(111)-oriented bixbyite In2O3 with a bare surface, Mo atom (bonded to 6 F, and to O of the surface) of intact adsorbed MoF6, coverage 0.56 per nm²
functional: r2SCAN+rVV10
remark: partly dissociated, with a bond stretched by over 18%; at best metastable, as a reacted form is lower; a bond of the surface opens
shortest bond length Mo-F: 1.85 Å
longest bond length Mo-F: 2.18 Å
bond length Mo-O (to the surface): 1.82 Å
height above the adsorbate-free surface's top heavy atom: 1.9 Å